DFT-r2SCAN gives a thin (010)-oriented layer of Bi1 Cs1 Rb1 Tl1 (about 9 Å thick (on the ordered crystal's own axes)) an electron affinity of 2.17 eV.
PBEsol+SOC gives the Ti_Bi defect in eulytine (bismuth orthosilicate) (1 in 8) a net spin moment of the cell of 0.991 μB, a largest spin moment on one atom of 0.796 μB and a largest orbital moment on one atom, in size of 0.001 μB.
r2SCAN+SOC gives the Sn_Nb defect in delta′-niobium(III) nitride (P6_3/mmc) (1 in 18) a density of states within about 0.4 eV of the Fermi level of 0.233 states/eV per atom.
DFT-r2SCAN gives Au2 Ba7 Ga2 Y1 (Cm) (middle pair) a shortest distance between the two Y atoms of 5.023 Å.
HISS gives the (0 0 1) Li1 O6 Sc1 Si2 surface (C2/c) (7.5 Å film) a theoretical band gap of 5.10 eV.
SG4 predicts that a thin (110)-oriented layer of Al1 Ir1 Ru1 Ti1 (about 11 Å thick, with Ga for the outermost Al) has a theoretical band gap of 0.00 eV.
optB88-vdW gives the Ti_Zr defect (next to 2 Nb and 6 Rh) in Nb1 Rh5 Zr6 (C2/m) (1 in 12) (remark: doubtful: it includes the strain energy of another functional's geometry) a substitution energy of 0.13 eV.
BEEF-vdW gives Ni6 Sb1 Te2 (I4mm) a theoretical band gap of 0.00 eV.